TaMoIr2 (#47) | DFT (PBEsol) | bulk resistivity at room temperature: 11.0 μΩ cm
Rb2SF4Br2 (#139) | DFT (PBEsol) | formation energy per atom: -1.77 eV per atom
Cs2PbClI3Br2 (#42) | DFT (PBEsol) | highest phonon frequency at q = 0 for the cell used in the calculation: 224.7 1/cm
InS (Pnnm), +0.5% biaxial strain in the (100) plane | optB88-vdW | E_strain: 0.292 meV/atom | mean in-plane normal stress in the tension-positive convention: 0.348 GPa
HgAt2 (#137) | rVV10 (remark: without LO-TO splitting) | highest phonon wavenumber at q = 0 (without LO–TO splitting): 110 1/cm
trilithium niobate (#139), at 6 GPa | GW (G0W0@PBEsol) | calculated minimum direct energy gap: 2.853 eV
Pb4HgTeSe4 (#87) | DFT (r2SCAN) | ρ: 8.321 g/cc | ⟨dNN⟩: 3.034 Å | a-axis length: 9.795 Å | length of lattice vector c: 6.127 Å | average nearest-neighbor distance at the 6-coordinate Hg site: 3.040 Å
Hf2GaZn3 (#166) | WC | D(E) averaged from about 0.2 eV below to about 0.2 eV above EF: 0.816 states/eV per atom
magnesium sulphate (#82) | hybrid DFT (HSE06) | ρ: 1.881 g/cc | ⟨dNN⟩: 1.543 Å | a-axis length: 5.270 Å | length of lattice vector c: 7.652 Å | average nearest-neighbor distance at the 4-coordinate S site: 1.466 Å [observed: MgSO4 (orthorhombic): density = 2.93 g/cm³ (observed density)]
PtAg2Cu3 (#187) | DFT (r2SCAN) | volume: 14.2 Å3/atom
TiZrC (#166) | DFT (PBEsol) | 300 K lattice-scattering resistivity in the basal plane: 19.04 μΩ cm | 300 K lattice-scattering resistivity along c: 45.02 μΩ cm | total EPC strength λ: 0.274 | electron mean free path at 300 K: 7.101 nm
Hf3Te2 (#139) | HSE06+D3(BJ) (remark: without LO-TO splitting) | highest phonon wavenumber at q = 0 (without LO–TO splitting): 180 1/cm
ZrPt5As (#123) | OFR2 | formation energy per atom: -0.72 eV per atom
AgLaZnIn2 (#107) | WC | volume: 22.8 Å3/atom
Ga5PSb4 (#160) | r2SCAN+SOC | volume: 27.1 Å3/atom
SrMg6InGa (#99) | hybrid DFT (HSE06) | vL (polycrystal): 4.625 km s⁻¹ | polycrystalline shear wave velocity: 2.617 km s⁻¹ | θD from elastic constants: 296.6 K
ThTlInF6 (P-6) | DFT (PBEsol) (remark: doubtful: the cell and its end members may not have kept one structure) | ΔH_mix relative to ThTl2F6 (P-62m) and ThIn2F6 (P-62m): -0.106 meV/atom
stannite-type CCdTS, at 6 GPa | TASK | calculated minimum direct energy gap: 1.052 eV [observed: Cu2CdSnS4 (tetragonal, I-42m) at ambient pressure: band gap = 1.4 eV]
In4Al3P6Bi (Cm) | hybrid DFT (HSE06) | calculated minimum direct energy gap: 1.229 eV
ZrTiZn (#123) | DFT (PBEsol) | D(E) averaged from about 0.2 eV below to about 0.2 eV above EF: 1.099 states/eV per atom | Voigt–Reuss–Hill shear modulus: 25.01 GPa | E_Hill: 69.64 GPa | C11: 143.1 GPa | C12: 75.39 GPa | C13: 112.8 GPa
Au2AgZn (#123), at 16 GPa | PET-OMAD-S (machine-learned potential) | min. optical phonon freq. at Γ (imag. as negative): 79.91 1/cm
Ca2Pd3Ga (#166) | SevenNet-0 (machine-learned potential) | C44: 20.44 GPa | Poisson's ratio (Hill): 0.368 | vL (polycrystal): 4.289 km s⁻¹ | polycrystalline shear wave velocity: 1.957 km s⁻¹ | θD from elastic constants: 245.3 K
TaNbBi2 (#25), -2% biaxial strain in the (010) plane | DFT (r2SCAN) | volume: 22.6 Å3/atom
ZrSSe (#62) | PET-OMAD-S (machine-learned potential) | volume: 20.8 Å3/atom